Simulation summary

Compound & System & Theory & Remark & ¹⁷O QCC (C_Q) [MHz] \\
\hline
low-density amorphous InGaZnO4 (5.53 g/cm³) & O atom (bonded to 1 In, 1 Ga and 2 Zn; 3.06 Å from the defect) at an O vacancy holding one H (charge +1; as H on metal; the missing O was bonded to 2 In and 1 Ga; nearest metals In at 2.1 Å, In at 2.2 Å, Ga at 2.9 Å, Zn at 3.8 Å and Zn at 4.1 Å) & HSE06 on r2SCAN geometries & such values missed their lab check; a learned potential made the glass & -1.18 \\